First-principles data

## B₂NP (P4̄m2, #115), uniaxial [001] strain of +1%
PBEsol results
speed of sound (shear waves, polycrystal): 8.157 km/s
ΘD (elastic): 1298 K

## ordered PbTe₀.₂₅Se₀.₇₅ (Pm3̄m, #221)
LDA results
speed of sound (shear waves, polycrystal): 1.897 km/s
ΘD (elastic): 204.9 K

## Ge₂SiC (P4̄m2, #115), biaxially strained by -3% in the (001) plane
PBEsol results
speed of sound (shear waves, polycrystal): 3.754 km/s
ΘD (elastic): 497.6 K

## ordered In₀.₅Al₀.₅N (P3m1, #156), biaxially strained by -1.6% in the (0001) plane
PBEsol results
speed of sound (shear waves, polycrystal): 3.696 km/s
ΘD (elastic): 528.6 K

## ordered ZnS₀.₅Te₀.₅ (P3m1, #156), biaxially strained by +2% in the (0001) plane
PBEsol results
speed of sound (shear waves, polycrystal): 2.266 km/s
ΘD (elastic): 260.6 K

## ordered CsI₀.₂₅Cl₀.₇₅ (Im3̄m, #229)
PBEsol results
speed of sound (shear waves, polycrystal): 1.498 km/s
ΘD (elastic): 148.2 K
directional harmonic mean hole mass ⟨1/mh*⟩⁻¹: 0.825 mₑ

## ordered K₀.₂₅Na₀.₇₅F (Pm3̄m, #221)
PET-OMAD-S (machine-learned potential) results
speed of sound (shear waves, polycrystal): 3.110 km/s
ΘD (elastic): 421.2 K

## ordered Mg₀.₅Zn₀.₅O (P4/mmm, #123)
PET-OMAD-S (machine-learned potential) results
speed of sound (shear waves, polycrystal): 4.353 km/s
ΘD (elastic): 679.0 K

## La4PSe3 (Pm-3m)
PBEsol results
speed of sound (shear waves, polycrystal): 2.553 km/s
ΘD (elastic): 282.1 K

## Na₄H₃I (Pm3̄m, #221)
LDA results
speed of sound (shear waves, polycrystal): 2.510 km/s
ΘD (elastic): 299.5 K

## ordered HfSi₀.₇₅Ge₀.₂₅S (I4̄2m, #121)
PET-OMAD-S (machine-learned potential) results
speed of sound (shear waves, polycrystal): 3.165 km/s
ΘD (elastic): 411.7 K

## L12 PdPt₃
PBEsol results
speed of sound (shear waves, polycrystal): 1.930 km/s
ΘD (elastic): 263.7 K

## Sc₄BiSb₃ (Pm3̄m, #221)
PET-OMAD-S (machine-learned potential) results
speed of sound (shear waves, polycrystal): 2.392 km/s
ΘD (elastic): 271.6 K

## ordered BeTe₀.₇₅S₀.₂₅ (P4̄3m, #215)
PBEsol results
speed of sound (shear waves, polycrystal): 3.101 km/s
ΘD (elastic): 376.8 K

## BaPbF₄ (P4/mmm, #123)
PBEsol results
speed of sound (shear waves, polycrystal): 1.959 km/s
ΘD (elastic): 249.4 K

## TiCuAl (I4mm, #107)
PBEsol results
speed of sound (shear waves, polycrystal): 3.538 km/s
ΘD (elastic): 486.0 K